- the reactant complex of the gas-phase ligand exchange Co(CH2CHCH2)(CO)3 + AlI3 → CoI(CO)3 + Al(CH2CHCH2)I2, singlet: r2SCAN-D4//ωB97X-D3(BJ) (remark: not checked against measurements) 298 K enthalpy referenced to the isolated reactants -42.9 kJ/mol
- a free-standing (100) film of 6 cation layers cut from antipolar orthorhombic (Pbca) Hf0.5Zr0.5O2, indexed on a 10.0 × 5.2 × 5.1 Å cell, Hf and Zr in alternate planes, at +3% biaxial strain, bare: LDA on r2SCAN+rVV10 geometries (remark: not checked against measurements; it may have no barrier to the lower form; only metastable) E_surf (mean of both faces, relative to the equally strained crystal) 1.84 J/m², ΔE vs. unstrained bulk m-phase (P21/c) 682.0 meV per cation, magnitude of the vacuum potential step across the slab 0.00 eV
- argutite (GeO2), Cd(Ge), charge -1, spin 1/2, about D2h symmetry, nucleus: Ge with 6 O at 1.83 to 1.93 Å, 2.92 Å from the atom with the most spin, mean of 2 alike: PBEsol on HSE06 geometries ⁷³Ge quadrupolar coupling constant -26.9 MHz, site spin magnetisation (Voronoi-cell integration) -0.001 electrons
- zinc-blende GaP [F-43m], Si on Ga's site next to interstitial H, charge +1, spin 1/2, about C3v symmetry, nucleus: Si with 1 H at 1.63 Å and 3 P at 2.24 Å, part of the defect, 3.25 Å from the atom with the most spin: r2SCAN on HSE06 geometries (remark: this charge is never the stable one; the isotropic part lacks core polarization) isotropic HFCC of ²⁹Si -313 MHz, anisotropic ²⁹Si hyperfine constant b (A∥ = a + 2b) -41.8 MHz
- first-order saddle point on the gas-phase protolysis pathway from PtHCl(CO)2 + H2 to PtH2(CO)2 + HCl, singlet-state reaction: ωB97X-D3(BJ) breaking platinum–chlorine bond distance 2.71 Å, Mayer bond order (MBO) of the Pt–Cl bond being broken 0.33, breaking H-H bond distance 0.95 Å, Mayer bond-order index for the dissociating H-H bond 0.43, interatomic distance R(Pt-H) of the incipient bond 1.77 Å, BO_Mayer(Pt–H) of the forming bond 0.45
- C_Si with additional H in the near-interface region of SiO2/4H-SiC(11-20), 2.3 Å from interface 1, 4H-SiC side: HSE06 (remark: one site in one model) M_tot (spin) for charge state 0 1 Bohr magnetons, largest local magnetic moment by Hirshfeld analysis, on C, charge state 0 0.43 Bohr magnetons
- monoclinic HfO2, Ir(i), q = 0, S = 1/2, approximately C1 symmetry: PBEsol on HSE06 geometries (remark: this charge is never the stable one) sum of Hf atomic spin populations 0.11 electrons, sum of Ir atomic spin populations 0.50 electrons, sum of O atomic spin populations 0.39 electrons
- polar orthorhombic (Pca21) Hf0.5Zr0.5O2 with uncompensated vacancies on 1.56% of the O sites, clamped to the polar phase's (001) plane at +2% biaxial strain, in its own lowest orientation, one quasi-random Hf16Zr16O63 cell: r2SCAN+rVV10 (remark: not checked against measurements) total energy relative to the ferroelectric orthorhombic (Pca2_1) film -9.7 meV per formula unit
- P-4m2 GaAlAs2 doped with 1.4×10²¹ cm⁻³ Te (6.25% of the As sites), neutral dopants arranged periodically in an ordered alloy, fixed undoped r2SCAN cell, without spin-orbit interaction: TASK on r2SCAN geometries (remark: not checked against measurements; the sampled k-points may miss some valleys) Fermi level position above the CBM (pristine host, same electron density, compensating jellium) 0.587 eV
- non-crystalline Ga-Zn oxide of metal composition Ga:Zn = 1:1, O atom (bonded to 1 Ga and 2 Zn; 3.37 Å from the defect) at an O vacancy with one H 3.9 Å away (charge -1; as H on metal; the missing O was bonded to 3 Ga; the metals nearest to the vacant site are Ga at 1.3 Å, Ga at 1.5 Å, Zn at 1.8 Å, Zn at 3.2 Å and Zn at 3.3 Å): HSE06 on r2SCAN geometries (remark: such values missed their lab check; a learned potential made the glass; metals trap two of the electrons) nuclear quadrupole coupling constant C_Q of ¹⁷O 4.98 MHz
- sapphire (Al2O3), F(i), defect charge +1, concentration 1e20 cm⁻³, carrier-phonon scattering not included: r2SCAN + T-matrix and Boltzmann transport (remark: this method missed its lab check on dopants that give free carriers; the defect's scattering is probably a little low) mean defect scattering rate of 2 THz phonons 2.4 ns⁻¹, mean defect scattering rate of 3 THz phonons 20 ns⁻¹, mean defect scattering rate of 4 THz phonons 190 ns⁻¹, mean defect scattering rate of 6 THz phonons 150 ns⁻¹, mean defect scattering rate of 8 THz phonons 130 ns⁻¹, mean defect scattering rate of 12 THz phonons 140 ns⁻¹
- non-crystalline In-Ga oxide of metal composition In:Ga = 1:1, In atom (bonded to 6 O at 2.08 to 2.30 Å), pristine structure from quench run 6: r2SCAN with semicore states (remark: such values missed their lab check, which had only other elements; a learned potential made the glass) ¹¹⁵In C_Q 282 MHz
- bilayer of GaSe-type Ga2SeTe (Se-Ga-Ga-Te from the bottom) on SnSe2 in AbC BaaB stacking, stacking notation starts at the bottom, capitals mark anions, common in-plane lattice imposed on the layers: r2SCAN+rVV10 (remark: not checked against measurements) valence-band maximum (VBM) at Γ vs. vacuum above the slab -5.159 eV, VBM weight on layer 1 from the bottom 0.00 %, VBM weight on layer 2 from the bottom 100 %, conduction band minimum at M relative to the top vacuum level -4.974 eV, CBM weight on layer 1 from the bottom 98 %, CBM weight on layer 2 from the bottom 2 %
- clean TiN(100), reaction CoCp(CO)2 → Co(C5H5)(CO)* + CO* (dissociative adsorption), 1.16 nm² supercell: r2SCAN+rVV10 Bader atomic charge Q(Co) of the reacting atom in the transition-state structure 0.35 e, Bader atomic charge Q(C) of the reacting atom in the transition-state structure 0.91 e
- interstitial O atom beneath the Al3Ta(110) surface with Al termination, 1.4 O nm⁻², minimum-energy site for 2.15 Å ≤ depth ≤ 5 Å: RPBE on rescaled rev-vdW-DF2 geometries (remark: the same calculation in rev-vdW-DF2 missed its lab check on pure metals) absorption energy E_abs (O from gaseous H2O minus H2, negative values exothermic) 1.12 eV, E − E(O on surface) 2.33 eV
- In2O3 (amorphous), O atom (bonded to 3 In; 1.61 Å from the defect) at interstitial H (charge +1; as a hydroxyl; nearest metals In at 2.5 Å, In at 2.6 Å, In at 2.7 Å, In at 2.8 Å and In at 2.9 Å): LAK on r2SCAN geometries (remark: such values missed their lab check; a learned potential made the glass) nuclear quadrupole coupling constant C_Q of ¹⁷O 3.09 MHz
- borosilicate glass with four B to 15 Si (modelled as Si30B8O72), reaction B-O + H2 → B-H + H-O of one molecule with one B-O bond, at one 1.37 Å bond picked as typical, with the attacked B bonded to 3 O, and the leaving O to 1 B and 1 Si at an angle of 118° to the bond: PBE0-D3(BJ) on r2SCAN+rVV10 geometries (remark: barely checked against measurements; the glass is a bond-switching model; probably about 0.2 eV too low, to judge by coupled cluster on molecules; the attacked bond doesn't fully break) energy of the activated complex relative to the free gas and the bare glass 2.00 eV, activation energy relative to the molecule's lowest-energy state next to the bond 1.47 eV
- gas-phase reaction Hf(CH3O)I3 + CH3OH → Hf(CH3O)2I2 + HI: transition-state theory with Eckart tunneling on PW6B95-D3(BJ)//ωB97X-D3(BJ) (remark: the same calculation in ωB97M-V missed its lab check on rates) log10(k_∞/cm³ molecule⁻¹ s⁻¹) at 100 °C -15.5, log10(k_∞/cm³ molecule⁻¹ s⁻¹) at 200 °C -15.2, log10(k_∞/cm³ molecule⁻¹ s⁻¹) at 300 °C -15.0, log10(k_∞/cm³ molecule⁻¹ s⁻¹) at 400 °C -14.8
- pristine wurtzite ZnO(10-10), etch step *OH + *OH → *O + H2O(g) (H2O forming from OH and a neighbouring OH; once the site has reacted with 2 HBr), cell area 1.34 nm²: rev-vdW-DF2//r2SCAN+rVV10 (remark: not checked against measurements; the initial surface may have a lower form) reaction energy ΔE with the products at infinite separation 2.02 eV, ΔE to the adsorbed products, before desorption 1.13 eV
- reaction Pt(acac)2(g) + 6 O2(g) → Pt(s) + 6 CO2(g) + 4 CO(g) + 7 H2(g), acac: acetylacetonate: ωB97M(2) with measured sublimation enthalpies (remark: the same calculation in ωB97M-V missed its lab check) reaction enthalpy at 298 K -22.07 eV
- amorphous In-Ga-Zn oxide (In:Ga:Zn = 2:3:1), O atom (bonded to 1 In and 2 Zn; 3.02 Å from the defect) at an O vacancy holding one H (charge -1; as H on metal; the missing O was bonded to 1 In, 1 Ga and 2 Zn; nearest metals Zn at 1.8 Å, Zn at 1.9 Å, Ga at 2.1 Å, In at 2.4 Å and In at 3.4 Å): HSE06 on r2SCAN geometries (remark: such values missed their lab check; a learned potential made the glass; metals trap two of the electrons, and in HSE06 such forms are almost never as stable as charge +1) nuclear quadrupole coupling constant C_Q of ¹⁷O 3.11 MHz
- non-crystalline Ga-Zn oxide of metal composition Ga:Zn = 1:5, Zn atom (bonded to 4 O; 3.82 Å from the defect) at interstitial H (charge +1; as a hydroxyl; nearest metals Zn at 2.5 Å, Zn at 2.6 Å, Zn at 2.6 Å, Zn at 2.7 Å and Zn at 2.7 Å): LAK on r2SCAN geometries (remark: such values missed their lab check; a learned potential made the glass; includes a lasting rearrangement of the glass) ⁶⁷Zn quadrupole coupling constant (C_Q) 24.4 MHz
- VSi2 [P6222], free-standing 0.74 nm thick (10-11) film, 16 atomic layers, both faces Si-terminated and cut 0.60 Å above the next Si layer, 300 K, current along [1-210], by projection on atomic spheres: r2SCAN (remark: magnetic here, unlike the bulk, perhaps spuriously; functionals differ widely on its moments) layer-resolved ballistic conductance fraction (layer 1 from the top, Si plane) 1.5 %, layer-resolved ballistic conductance fraction (layer 2 from the top, Si plane) 1.8 %, layer-resolved ballistic conductance fraction (layer 3 from the top, Si plane) 2.2 %, proportion of the total ballistic conductance G_bal on the V and Si atoms of plane 4 from the top 15.0 %, layer-resolved ballistic conductance fraction (layer 5 from the top, V plane) 14.7 %, proportion of the total ballistic conductance G_bal on the V and Si atoms of plane 6 from the top 15.4 %
- amorphous InGaZnO4 with 6.9 OH per nm², band of the bend of OH bonded to two Zn (the highest in wavenumber of 3 such; one mode per cell) at the reacting site before the step O-MoO2Cl* + H2O → O-MoO2(OH)* + HCl (earlier: MoO2Cl2 binds at O-H and loses Cl as HCl), 1.2 nm² cell: PBEsol (remark: such values missed their lab check in r2SCAN+rVV10; one small patch, and a learned potential made the glass) harmonic wavenumber 1011 1/cm